Computed values

r2SCAN+rVV10 run on hexagonal intermetallic NaCd2 (space group P6/mmm) finished: net moment = 0.00 μB/atom
r2SCAN+rVV10 run on chalcopyrite LiInSe2 finished: density = 4.49 g/cm³, energy above competing phases = -55 meV/atom, cohesive energy = 3.44 eV/atom; vs experiment: LiInSe2 (orthorhombic, Pna21): density = 4.47 g/cm³
r²SCAN run on orthorhombic intermetallic NbNi4 (space group Imma) finished: volume = 11.8 Å³/atom
Boltzmann equation in r2SCAN run on orthorhombic Cu3TaTe2S2 (space group Cmm2) finished: share of the lattice thermal conductivity that is tunnelling between modes at 300 K by the Boltzmann equation in r2SCAN = 0.99 %, ratio of the best direction's lattice thermal conductivity to the worst's at 300 K by the Boltzmann equation in r2SCAN = 1.19, lattice thermal conductivity in its worst direction at 300 K by the Boltzmann equation in r2SCAN = 4.26 W/(m K), mean width of the phonons, as a share of their frequency, in r2SCAN at 300 K = 2.0 %, mean lattice thermal conductivity at 300 K by the Boltzmann equation in r2SCAN = 4.70 W/(m K)
r2SCAN+U with the gap of HSE06, with independent particles run on monoclinic FeTiO3 (iron titanium oxide) (space group Cc) finished: film's extinction coefficient k at 248 nm = 0.77, film's refractive index n at 248 nm = 2.73
r²SCAN run on LaAgSb2 (space group P4/nmm) finished: density = 7.56 g/cm³, energy above competing phases = -60 meV/atom, cohesive energy = 3.82 eV/atom, states at Fermi level = 0.17 per eV per atom
r²SCAN run on orthorhombic FeCoB3 (iron cobalt boride) (space group Cmcm), (1 3 1)-oriented surface finished: surface energy = 1.61 J/m2
HSE06 run on LiV3O6 (space group R3) finished: theoretical band gap = 1.19 eV
r²SCAN run on Cu2MgGeTe4 (space group I-42m), (001) surface (remark: may be polar) finished: surface energy = 0.77 J/m2
HSE06, on the structure from r2SCAN+U, of the electrons alone, at long wavelengths run on Dy2VO5 (space group P21/c) finished: birefringence = 0.134, refractive index = 1.994
Boltzmann equation in r2SCAN+rVV10 run on Sr2P2Se6 (space group P21/c) finished: share of the lattice thermal conductivity that is tunnelling between modes at 300 K by the Boltzmann equation in r2SCAN = 10.84 %, ratio of the best direction's lattice thermal conductivity to the worst's at 300 K by the Boltzmann equation in r2SCAN = 1.31, lattice thermal conductivity in its worst direction at 300 K by the Boltzmann equation in r2SCAN = 1.20 W/(m K), mean width of the phonons, as a share of their frequency, at 300 K by the Boltzmann equation in r2SCAN = 1.83 %, mean lattice thermal conductivity at 300 K by the Boltzmann equation in r2SCAN = 1.34 W/(m K)
perturbation theory (r2SCAN) run on cubic RhSbTe (space group P2_13) finished: electronic permittivity, as AMSET was given it = 23.2
r²SCAN run on tetragonal intermetallic MnCuAl2 (space group P4/mmm) finished: energy of formation = -0.28 eV/atom
HSE06 run on Be2SeS (space group P-4m2) finished: theoretical least direct gap = 3.62 eV
HSE06 run on tetragonal CuHg2BS4 (space group I-42m) finished: theoretical least direct gap = 1.51 eV
r²SCAN run on Gd2MoO6 (space group C2/c) (remark: the magnetic order is undecided) finished: net moment = 0.00 μB/atom
r2SCAN+U run on MgNi2F6 (space group P-31m) (remark: without scattering by spins) finished: lattice thermal conductivity along a at 300 K by the Boltzmann equation in r2SCAN+U = 11.92 W/(m K), lattice thermal conductivity along b at 300 K by the Boltzmann equation in r2SCAN+U = 11.92 W/(m K), lattice thermal conductivity along c at 300 K by the Boltzmann equation in r2SCAN+U = 9.64 W/(m K), lattice thermal conductivity in its best direction at 300 K by the Boltzmann equation in r2SCAN+U = 11.92 W/(m K), mean lattice thermal conductivity with one isotope of each element at 300 K by the Boltzmann equation in r2SCAN+U = 11.33 W/(m K)
the Boltzmann equation for a metal (on r2SCAN's electron-phonon coupling, with PBEsol's spin-orbit correction) run on cubic TaGe (tantalum germanide) (space group P2_13) finished: mean free path of electrons at 300 K in r2SCAN, with any correction for spin-orbit coupling = 8.0 nm, phonon-limited resistivity at 300 K = 22.99 μΩ cm, resistivity at 300 K of a square wire 8 nm wide in r2SCAN, with any correction for spin-orbit coupling = 46.6 μΩ cm, Drude lifetime of the electrons at 300 K in r2SCAN, with any correction for spin-orbit coupling = 12.5 fs, ratio of the highest to the lowest resistivity by direction in r2SCAN, with any correction for spin-orbit coupling = 1.00, phonon-limited resistivity at 300 K along the best direction in r2SCAN, with any correction for spin-orbit coupling = 22.99 μΩ cm
an optimally tuned hybrid (PBE-based, with a spin-orbit correction) run on hexagonal Ba2Mg2CuP3 (barium magnesium copper phosphide) (space group P6_3/mmc) finished: theoretical excess of the least direct gap over the band gap, by the optimally tuned hybrid = 0.58 eV
r2SCAN+rVV10 run on orthorhombic intermetallic SrRhBi (space group Pnma) finished: density = 8.86 g/cm³, energy above competing phases = 81 meV/atom, cohesive energy = 4.04 eV/atom, states at Fermi level = 0.60 per eV per atom
r2SCAN+rVV10 run on HoAsO4 (space group I41/amd) (remark: 4f moments left out) finished: net moment = 0.00 μB/atom
r²SCAN run on orthorhombic Zn2NCl (space group Pna2_1) finished: net moment = 0.00 μB/atom
r²SCAN run on Tb7MnI12 (space group R-3), (11-20) surface finished: surface energy = 0.14 J/m2
r²SCAN run on orthorhombic intermetallic HoPt4 (space group Imma), (0 1 1)-oriented surface finished: work function = 5.18 eV